Calculated properties

PBEsol ΔSCF on HSE06 geometries predicts that an Al atom (bonded to 5 O at 1.78 to 1.98 Å; 6.4 Å from the defect's centre; 2.1 Å into the amorphous Al2O3 from the interface) at interstitial H (charge -1; 2.3 Å into the amorphous HfO2 from the interface) in a stack of a-HfO2 on a-Al2O3 (remark: atoms' shifts narrowly missed their lab check; one small model of the interface; the frozen core made Al's shifts 12% off in test molecules) has a core-level Al 2p binding-energy shift (relative to the same atom without the defect) of -0.11 eV, an initial-state part of the Al 2p shift (relative to the same atom without the defect) of -0.11 eV and a final-state (screening) part of the Al 2p shift (relative to the same atom without the defect) of 0.00 eV. BEEF-vdW on rev-vdW-DF2 geometries predicts that an ordered monolayer of the sulfonic acid C6H6O3S (R-SO3H → RSO3* + H*, R = phenyl, H* on a surface anion) on clean rutile GeO2(110) slab (packing density 2.8 molecules/nm², 1 per supercell) (remark: this kind of calculation missed its lab check; sensitive to the slab's thickness; such changes were mostly too negative) has a change in work function on coating (the step in the vacuum level, with no band bending) of -2.36 eV. rev-vdW-DF2 predicts that ring-closed C(CH)CCCHCH adsorbed on the aluminum-terminated (10-11) face of Ni2Al3 has a net Bader charge on the adsorbate of -3.52 e, a work function change on adsorption (one adsorbate per 1.21 nm²) of 0.09 eV and a highest harmonic wavenumber of the adsorbate of 3101 cm-1. ωB97M-V/C-PCM//B3LYP-D4 predicts that water attack on cluster-modeled SiO2 (Si(OSiH3)F2-OSiH3) with Si-O bond rupture in aqueous solution (associative mechanism, in pure water, 2 extra water molecules treated explicitly) (remark: this method missed its lab check) has a Gibbs energy barrier at 25 °C (largest rise from the reactants or any minimum reached first) of 63.9 kJ/mol and a log10 of the Eyring rate per bond in s⁻¹ (25 °C, in pure water) of 1.6. r2SCAN+rVV10 predicts that Ga/Y co-doped rocksalt AlN with 8.33% Ga and 8.33% Y on the cation sites (cell and ions relaxed to zero stress, single Al40Ga4Y4N48 SQS cell) has a volume per cation site of 17.83 Å³. optB88-vdW//rev-vdW-DF2 gives the reaction chd* → cyclo[CH2CHCHCHCHCH]* + H* on Mo(110) precovered with 1.8 CH2CHCHCH2 per nm² (1.12 nm² cell, chd: 1,3-cyclohexadiene) (remark: the same calculation in rev-vdW-DF2 missed its lab check on clean surfaces' barriers; the layer has a lower arrangement that the search missed; any barrier to entering the layer is left out) an energy of the transition state relative to the gas-phase reactant of -2.06 eV. r2SCAN+rVV10 gives a free-standing (100) film of 8 cation layers cut from rock salt (Fm-3m) GaN (2×2 cell, with 3 H2O taken up on each face per 36 Å² cell) (remark: not checked against measurements; it may have no barrier to the lower form; only metastable) a mean cation Bader charge in cation layer 1 (counted from the surface, mean of both faces) of 1.77 e, a mean cation Bader charge in cation layer 2 (counted from the surface, mean of both faces) of 1.74 e, a mean cation Bader charge in cation layer 3 (counted from the surface, mean of both faces) of 1.73 e and a mean cation Bader charge in cation layer 4 (counted from the surface, mean of both faces) of 1.73 e. HISS predicts that N on O's site next to Sn on In's site in InGaZnO4 (P2/m) (with its cations ordered, on the In site with 6 O neighbours at a mean 2.19 Å and the O site with 1 Ga + 3 In neighbours at a mean 2.15 Å, net spin 1 μB at charge +1 and 0 μB at charge 0) (remark: the pair isn't bound at some charges; such values missed their lab check) has an emission width at 0 K (electron capture at charge +1) of 0.52 eV. DFT (r2SCAN) predicts that interstitial tin (Sn(i)) diffusion in Mo2C (molybdenum carbide) (Pbcn, no. 60) (lattice constants a < c < b) has a Bader charge of Sn (at the transition state) of 0.25 e, a magnetic moment of Sn (at the transition state) of 0 μB, a relaxation volume (at the transition state) of 22.2 Å³, a shortest Sn-Mo distance (at the transition state) of 2.41 Å and a shortest Sn-C distance (at the transition state) of 2.77 Å. HSE06 on r2SCAN geometries predicts that an O atom (bonded to 3 Ga at 1.86 to 1.96 Å) in amorphous mixed oxide of indium, gallium and zinc in the atomic proportions 1:4:1 (quenched sample no. 3, free of defects) (remark: such values missed their lab check; a learned potential made the glass) has a quadrupole coupling C_Q of ¹⁷O of 4.62 MHz. PBEsol + harmonic transition-state theory on rescaled r2SCAN geometries and vibrations gives B migration by the interstitial mechanism in Ta2N (P-31m) (at rest B takes a site of N and pushes that atom out, in the fastest direction, within the (001) plane, under 1 bar each of B2H6 and H2, as if the solution stayed dilute and no compound formed) (remark: not checked against measurements; the lowest interstitial has a host atom off its site, which may take a high barrier to reach; in the undisturbed crystal it would dissolve less, bind to vacancies more strongly and perhaps move faster; reaching this path from the most stable site may cost more; beyond the dilute limit, so only a formal value) a log10 of the permeability in atoms/(m s) (100 °C) of -13.6, a log10 of the permeability in atoms/(m s) (400 °C) of 4.6 and a log10 of the permeability in atoms/(m s) (800 °C) of 13.1. PBE0-D3(BJ)/SMD//B3LYP-D4 gives water attack on cluster-modeled AlN (Al(NH2)2(NH3)-NHAl(NH2)2(NH3)) with Al-N bond rupture in aqueous solution (neat H₂O, hydrolytic route, 3 added explicit H₂O) (remark: this method missed its lab check; includes the metal's uptake of water; the metal may hold too few waters; forms with a further bridge, which can be much lower, were left out) a Gibbs energy of the reactant complex relative to the separated reactants (25 °C) of -186.2 kJ/mol, a Gibbs energy of the transition state relative to the separated reactants (Al-N breaks, 25 °C) of -153.8 kJ/mol and a Gibbs energy of the product complex relative to the separated reactants (25 °C) of -201.8 kJ/mol. DFT (r2SCAN) predicts that an O atom (bonded to 4 In; 3.19 Å from the defect) at an O vacancy with one H 3.7 Å away (charge -1; as H on metal; the missing O was bonded to 3 In; the metals nearest to the vacant site are In at 1.9 Å, In at 2.0 Å, In at 2.4 Å, In at 2.7 Å and Zn at 4.0 Å) in indium zinc oxide (amorphous, 5 In per 1 Zn) (remark: such values missed their lab check; a learned potential made the glass; the structure isn't a minimum in HSE06; it may ionize in a larger cell; metals trap two of the electrons, and in HSE06 such forms are almost never as stable as charge +1; the sign means little, as η is near 1) has a quadrupole coupling C_Q of ¹⁷O of -2.19 MHz and a field-gradient asymmetry η of 0.96. HSE06 on r2SCAN geometries predicts that an In atom (bonded to 5 O and 1 H; to 6 O without the defect; 2.24 Å from the defect) at an O vacancy holding one H (charge +1; as H on metal; the missing O was bonded to 4 In; nearest metals In at 2.0 Å, In at 2.2 Å, In at 2.2 Å, In at 2.3 Å and Ga at 3.3 Å) in amorphous mixed oxide of indium, gallium and zinc in the atomic proportions 3:2:1 (remark: such values missed their lab check, which had only other elements; a learned potential made the glass) has a quadrupole coupling C_Q of ¹¹⁵In of 351 MHz. DFT (r2SCAN) predicts that a Zn atom (bonded to 4 O at 1.94 to 2.04 Å) in gallium zinc oxide (amorphous, 1 Ga per 2 Zn) (quenched sample no. 5, free of defects) (remark: such values missed their lab check; a learned potential made the glass; the sign means little, as η is near 1) has a quadrupole coupling C_Q of ⁶⁷Zn of 14.1 MHz and a field-gradient asymmetry η of 0.94. hybrid DFT (HSE06) predicts that the germanium–titanium complex (GeZr–TiZr) in m-ZrO2 (charge +1, spin 1/2, about C1 symmetry, nucleus: O with 1 Ti at 1.91 Å and 2 Zr at 2.11 to 2.14 Å, 2.57 Å from the atom with the most spin) (remark: a lower, rearranged state exists) has an isotropic ¹⁷O hyperfine coupling a of -4.47 MHz, an axial ¹⁷O hyperfine coupling b (A∥ = a + 2b) of -3.31 MHz, a quadrupole coupling eQVzz/h of ¹⁷O of -1.65 MHz, a field-gradient asymmetry η of 0.13, a net spin on the atom (in its Voronoi cell) of 0.017 electrons and a net s spin on the atom (in its PAW sphere) of 0.001 electrons.